Calculated properties

Si2PF11 (Cm, no. 8), element: P by BSE on r²SCAN -> energy of the first P K-edge peak below the conduction band minimum (BSE) 6.7 eV, linear dichroism in P K-edge XAS 1.895 Mb